When the reaction O-H* + MoO2Cl2 → O-MoO2Cl* + HCl at a full inhibitor layer of bis(dimethylamino)dimethylsilane (bound by SiMe2(NMe2)2 + H* → SiC4H12N* + C2H7N; 1.8 per nm²), less one molecule per cell, on amorphous Al2O3 with 7.2 OH per 100 Å² of surface (10 Pa gas pressure, 1.11 nm² cell) is calculated with transition-state theory on optB88-vdW//r2SCAN+rVV10 (remark: not checked against measurements; one patch of a glass that a learned potential made; the slab has a lower form; with estimated vibrations), the log10 of the site-normalised net rate (s⁻¹) at 250 °C, parallel reactions not considered is 4.2, the log10 of the site-normalised net rate (s⁻¹) at 400 °C, parallel reactions not considered is 4.1 and the log10 of the site-normalised net rate (s⁻¹) at 550 °C, parallel reactions not considered is 3.7.

When the reaction Mo(PhEt)2 → C16H19Mo* + H* (by C-H scission; Mo(PhEt)2 = bis(ethylbenzene)molybdenum) at a full inhibitor layer of aniline (bound by aniline → C6H6N* + ½ H2; 2.0 per nm²), less one molecule per cell, on W(110) (clean surface) (10 Pa gas pressure, 1.48 nm² cell) is calculated with transition-state theory on rev-vdW-DF2//r2SCAN+rVV10 (remark: not checked against measurements; a structure isn't fully relaxed; assumes that the H is carried off; with estimated vibrations), the log10 of the site-normalised net rate (s⁻¹) at 150 °C, parallel reactions not considered is 4.2, the log10 of the site-normalised net rate (s⁻¹) at 250 °C, parallel reactions not considered is 4.1 and the log10 of the site-normalised net rate (s⁻¹) at 350 °C, parallel reactions not considered is 4.1.

When the reaction [C6H4N3]* + Mo(CO)6 → [C6H4N3]Mo(CO)5* + CO at a full inhibitor layer of benzotriazole (bound by benzotriazole + OH* → C6H4N3* + H2O; 2.1 per nm²) on amorphous SiO2 with 4.1 OH per 100 Å² of surface (10 Pa gas pressure, 1.45 nm² cell) is calculated with transition-state theory on HSE06-D3(BJ)//r2SCAN+rVV10 (remark: not checked against measurements; an unconfirmed saddle; one patch of a glass that a learned potential made; the slab has a lower form; with estimated vibrations), the log10 of the site-normalised net rate (s⁻¹) at 150 °C, parallel reactions not considered is -10.7, the log10 of the site-normalised net rate (s⁻¹) at 250 °C, parallel reactions not considered is -8.7 and the log10 of the site-normalised net rate (s⁻¹) at 350 °C, parallel reactions not considered is -7.3.

When the reaction [C7H5O]* + Hf(NMe2)4 → NMe2* + [C7H5O]Hf(NMe2)3* (Hf(NMe2)4 = tetrakis(dimethylamido)hafnium) at a full inhibitor layer of benzaldehyde (bound by benzaldehyde → C7H5O* + ½ H2; 2.5 per nm²) on Ru(0001) (clean surface) (10 Pa gas pressure, 1.57 nm² cell) is calculated with transition-state theory on r2SCAN+rVV10 (remark: not checked against measurements; from a constrained structure, not a true saddle; the final products' energy is unknown; with estimated vibrations), the log10 of the site-normalised net rate (s⁻¹) at 150 °C, parallel reactions not considered is -21.8, the log10 of the site-normalised net rate (s⁻¹) at 250 °C, parallel reactions not considered is -18.9 and the log10 of the site-normalised net rate (s⁻¹) at 350 °C, parallel reactions not considered is -16.9.

When the reaction O-H* + Ru(EtCp)2 → O-Ru(EtCp)* + EtCpH (Ru(EtCp)2 = bis(ethylcyclopentadienyl)ruthenium) at a full inhibitor layer of butylphosphonic acid (bound by BuPO3H2 + OH* → PC4H10O3* + H2O; 3.3 per nm²) on amorphous HfO2 with 6.7 OH per 100 Å² of surface (10 Pa gas pressure, 1.19 nm² cell) is calculated with transition-state theory on optB88-vdW//r2SCAN+rVV10 (remark: not checked against measurements; one patch of a glass that a learned potential made; with estimated vibrations), the log10 of the site-normalised net rate (s⁻¹) at 150 °C, parallel reactions not considered is -31.1, the log10 of the site-normalised net rate (s⁻¹) at 250 °C, parallel reactions not considered is -25.5 and the log10 of the site-normalised net rate (s⁻¹) at 350 °C, parallel reactions not considered is -21.7.

We ran transition-state theory on ωB97M-V//r2SCAN+rVV10 on the reaction N-H* + Hf(NMe2)4 → N-Hf(NMe2)3* + HNMe2 (Hf(NMe2)4 = tetrakis(dimethylamido)hafnium) at a full inhibitor layer of benzotriazole (bound by benzotriazole + NH2* → C6H4N3* + NH3; 3.4 per nm²), less one molecule per cell, on NH2/NH-terminated amorphous Si3N4 (4.3 NH2/nm², 4.3 NH/nm²) (10 Pa gas pressure, 1.16 nm² cell) (remark: not checked against measurements; its edge-sharing tetrahedra may be unusually reactive; one patch of a glass that a learned potential made; the slab has a lower form; with estimated vibrations) and found that its log10 of the site-normalised net rate (s⁻¹) at 150 °C, parallel reactions not considered is -10.1, its log10 of the site-normalised net rate (s⁻¹) at 250 °C, parallel reactions not considered is -9.5 and its log10 of the site-normalised net rate (s⁻¹) at 350 °C, parallel reactions not considered is -9.0.

When the reaction [C5H7O2]* + RuCp2 → C5H5* + [C5H7O2]Ru(C5H5)* (RuCp2 = bis(cyclopentadienyl)ruthenium) at a full inhibitor layer of acetylacetone (enol) (bound by Hacac → C5H7O2* + ½ H2; 3.4 per nm²), less one molecule per cell, on clean (100) surface of TiN (10 Pa gas pressure, 1.78 nm² cell) is calculated with transition-state theory on rev-vdW-DF2//r2SCAN+rVV10 (remark: not checked against measurements; from a constrained structure, not a true saddle; the final products' energy is unknown; with estimated vibrations), the log10 of the site-normalised net rate (s⁻¹) at 150 °C, parallel reactions not considered is -55.4, the log10 of the site-normalised net rate (s⁻¹) at 250 °C, parallel reactions not considered is -44.7 and the log10 of the site-normalised net rate (s⁻¹) at 350 °C, parallel reactions not considered is -37.5.

We ran transition-state theory on rev-vdW-DF2//r2SCAN+rVV10 on the reaction Mo(NtBu)2(NMe2)2 → Mo(NtBu)(NMe2)2* + NtBu* (Mo(NtBu)2(NMe2)2 = bis(tert-butylimido)bis(dimethylamido)molybdenum) at a full inhibitor layer of acetic acid (bound by AcOH → C2H3O* + O* + ½ H2; 3.9 per nm²), less one molecule per cell, on Mo(110) (clean surface) (10 Pa gas pressure, 1.54 nm² cell) (remark: not checked against measurements; from a constrained structure, not a true saddle; the inhibitors move aside, over an unknown barrier; with estimated vibrations) and found that its log10 of the site-normalised net rate (s⁻¹) at 150 °C, parallel reactions not considered is -15.5, its log10 of the site-normalised net rate (s⁻¹) at 250 °C, parallel reactions not considered is -13.8 and its log10 of the site-normalised net rate (s⁻¹) at 350 °C, parallel reactions not considered is -12.6.

When the reaction C5H9O2* + H2 → tBuCOOH + H* at a full inhibitor layer of pivalic acid (bound by tBuCOOH → C5H9O2* + ½ H2; 3.4 per nm²) on Cu(111) (clean surface) (10 Pa gas pressure, 1.48 nm² cell) is calculated with transition-state theory on optB88-vdW//r2SCAN+rVV10 (remark: r2SCAN+rVV10 missed its lab check on layers' densities and losses), the log10 of the site-normalised net rate (s⁻¹) at 150 °C, parallel reactions not considered is -4.9, the log10 of the site-normalised net rate (s⁻¹) at 250 °C, parallel reactions not considered is -3.5, the log10 of the site-normalised net rate (s⁻¹) at 350 °C, parallel reactions not considered is -2.6 and the log10 of the site-normalised net rate (s⁻¹) at 450 °C, parallel reactions not considered is -1.8.